Mg<sub>6</sub>RhGa<sub>12</sub> (space group R-3); DFT-r2SCAN; interband part of Im ε(ω) at a photon energy of 3 eV 14; interband part of Im ε(ω) at a photon energy of 5 eV 3.6
RhAgZn2 (space group P4/mmm); DFT-r2SCAN; interband part of Im ε(ω) at a photon energy of 0.5 eV 39; interband part of Im ε(ω) at a photon energy of 0.75 eV 45; interband part of Im ε(ω) at a photon energy of 1 eV 29; interband part of Im ε(ω) at a photon energy of 1.25 eV 20; interband part of Im ε(ω) at a photon energy of 1.5 eV 15; interband part of Im ε(ω) at a photon energy of 2 eV 13
Sc<sub>6</sub>Ru<sub>7</sub>Al<sub>16</sub> (space group Fm-3m); DFT-r2SCAN; interband part of Im ε(ω) at a photon energy of 3 eV 9.6; interband part of Im ε(ω) at a photon energy of 5 eV 8.2
La<sub>2</sub>GaAl<sub>3</sub> (space group Fmmm); DFT-r2SCAN; interband part of Im ε(ω) at a photon energy of 0.5 eV 12; interband part of Im ε(ω) at a photon energy of 0.75 eV 13; interband part of Im ε(ω) at a photon energy of 1 eV 16; interband part of Im ε(ω) at a photon energy of 1.25 eV 22; interband part of Im ε(ω) at a photon energy of 1.5 eV 19; interband part of Im ε(ω) at a photon energy of 2 eV 16
ZrTiSnC (space group P-3m1); DFT-r2SCAN; interband part of Im ε(ω) at a photon energy of 0.5 eV 39; interband part of Im ε(ω) at a photon energy of 0.75 eV 35; interband part of Im ε(ω) at a photon energy of 1 eV 23; interband part of Im ε(ω) at a photon energy of 1.25 eV 19; interband part of Im ε(ω) at a photon energy of 1.5 eV 19; interband part of Im ε(ω) at a photon energy of 2 eV 18
La<sub>12</sub>Ni<sub>6</sub>In (space group Im-3); DFT-r2SCAN; interband part of Im ε(ω) at a photon energy of 3 eV 12; interband part of Im ε(ω) at a photon energy of 5 eV 6.3
LaAgGa (space group Pmma); DFT-r2SCAN; interband part of Im ε(ω) at a photon energy of 3 eV 8.7; interband part of Im ε(ω) at a photon energy of 5 eV 7.3
ErRu2Si2 (space group I4/mmm, no. 139); DFT-r2SCAN; interband part of Im ε(ω) at a photon energy of 3 eV 10; interband part of Im ε(ω) at a photon energy of 5 eV 8.7
LiSmGe (space group P-62m); DFT-r2SCAN; interband part of Im ε(ω) at a photon energy of 3 eV 13; interband part of Im ε(ω) at a photon energy of 5 eV 6.2
Ba<sub>2</sub>Pd<sub>5</sub>Pt<sub>5</sub> (space group Pmmm); DFT-r2SCAN; interband part of Im ε(ω) at a photon energy of 0.5 eV 67; interband part of Im ε(ω) at a photon energy of 0.75 eV 31; interband part of Im ε(ω) at a photon energy of 1 eV 28; interband part of Im ε(ω) at a photon energy of 1.25 eV 30; interband part of Im ε(ω) at a photon energy of 1.5 eV 29; interband part of Im ε(ω) at a photon energy of 2 eV 21
Ni<sub>2</sub>IrPt (space group R-3m); DFT-r2SCAN; interband part of Im ε(ω) at a photon energy of 3 eV 13; interband part of Im ε(ω) at a photon energy of 5 eV 5.6
bcc platinum; DFT-r2SCAN; interband part of Im ε(ω) at a photon energy of 0.5 eV 35; interband part of Im ε(ω) at a photon energy of 0.75 eV 40; interband part of Im ε(ω) at a photon energy of 1 eV 44; interband part of Im ε(ω) at a photon energy of 1.25 eV 36; interband part of Im ε(ω) at a photon energy of 1.5 eV 25; interband part of Im ε(ω) at a photon energy of 2 eV 14
LaIrPdSn<sub>2</sub> (space group P4/nmm); DFT-r2SCAN; interband part of Im ε(ω) at a photon energy of 3 eV 10; interband part of Im ε(ω) at a photon energy of 5 eV 9.4
Pd<sub>5</sub>Al<sub>2</sub>Si (space group Pbam); DFT-r2SCAN; interband part of Im ε(ω) at a photon energy of 0.5 eV 101; interband part of Im ε(ω) at a photon energy of 0.75 eV 61; interband part of Im ε(ω) at a photon energy of 1 eV 39; interband part of Im ε(ω) at a photon energy of 1.25 eV 25; interband part of Im ε(ω) at a photon energy of 1.5 eV 14; interband part of Im ε(ω) at a photon energy of 2 eV 12
Ba<sub>6</sub>Ag<sub>2</sub>Zn (space group Fmmm); r2SCAN+rVV10; interband part of Im ε(ω) at a photon energy of 0.5 eV 19; interband part of Im ε(ω) at a photon energy of 0.75 eV 21; interband part of Im ε(ω) at a photon energy of 1 eV 27; interband part of Im ε(ω) at a photon energy of 1.25 eV 26; interband part of Im ε(ω) at a photon energy of 1.5 eV 16; interband part of Im ε(ω) at a photon energy of 2 eV 7.1
Ti<sub>2</sub>MoAl<sub>2</sub> (space group C2/m); DFT-r2SCAN; interband part of Im ε(ω) at a photon energy of 0.5 eV 60; interband part of Im ε(ω) at a photon energy of 0.75 eV 63; interband part of Im ε(ω) at a photon energy of 1 eV 53; interband part of Im ε(ω) at a photon energy of 1.25 eV 39; interband part of Im ε(ω) at a photon energy of 1.5 eV 32; interband part of Im ε(ω) at a photon energy of 2 eV 26
CaFeSn<sub>3</sub> (space group I4mm); DFT-r2SCAN; interband part of Im ε(ω) at a photon energy of 0.5 eV 78; interband part of Im ε(ω) at a photon energy of 0.75 eV 53; interband part of Im ε(ω) at a photon energy of 1 eV 28; interband part of Im ε(ω) at a photon energy of 1.25 eV 24; interband part of Im ε(ω) at a photon energy of 1.5 eV 27; interband part of Im ε(ω) at a photon energy of 2 eV 25
MgHf<sub>3</sub>Zr<sub>4</sub>N<sub>8</sub> (space group R-3m); DFT-r2SCAN; interband part of Im ε(ω) at a photon energy of 3 eV 1.6; interband part of Im ε(ω) at a photon energy of 5 eV 3.2
AlB2-type yttrium diboride; DFT-r2SCAN; interband part of Im ε(ω) at a photon energy of 0.5 eV 0.00; interband part of Im ε(ω) at a photon energy of 0.75 eV 0.08; interband part of Im ε(ω) at a photon energy of 1 eV 0.51; interband part of Im ε(ω) at a photon energy of 1.25 eV 1.2; interband part of Im ε(ω) at a photon energy of 1.5 eV 5.5; interband part of Im ε(ω) at a photon energy of 2 eV 7.9
La<sub>2</sub>ScPt<sub>4</sub>Si<sub>3</sub> (space group P-4m2); DFT-r2SCAN; interband part of Im ε(ω) at a photon energy of 3 eV 9.2; interband part of Im ε(ω) at a photon energy of 5 eV 9.0
VNi<sub>6</sub>Zn (space group P4/mmm); DFT-r2SCAN; interband part of Im ε(ω) at a photon energy of 3 eV 14; interband part of Im ε(ω) at a photon energy of 5 eV 5.8
TiV<sub>2</sub>Mo (space group P4/mmm); DFT-r2SCAN; interband part of Im ε(ω) at a photon energy of 0.5 eV 100; interband part of Im ε(ω) at a photon energy of 0.75 eV 59; interband part of Im ε(ω) at a photon energy of 1 eV 39; interband part of Im ε(ω) at a photon energy of 1.25 eV 31; interband part of Im ε(ω) at a photon energy of 1.5 eV 29; interband part of Im ε(ω) at a photon energy of 2 eV 25
Sc<sub>2</sub>Ru<sub>6</sub>BC (space group Fm-3m); DFT-r2SCAN; interband part of Im ε(ω) at a photon energy of 0.5 eV 67; interband part of Im ε(ω) at a photon energy of 0.75 eV 29; interband part of Im ε(ω) at a photon energy of 1 eV 19; interband part of Im ε(ω) at a photon energy of 1.25 eV 13; interband part of Im ε(ω) at a photon energy of 1.5 eV 14; interband part of Im ε(ω) at a photon energy of 2 eV 14
YMo<sub>2</sub>SiC (space group Cmcm); DFT-r2SCAN; interband part of Im ε(ω) at a photon energy of 0.5 eV 31; interband part of Im ε(ω) at a photon energy of 0.75 eV 46; interband part of Im ε(ω) at a photon energy of 1 eV 35; interband part of Im ε(ω) at a photon energy of 1.25 eV 35; interband part of Im ε(ω) at a photon energy of 1.5 eV 30; interband part of Im ε(ω) at a photon energy of 2 eV 21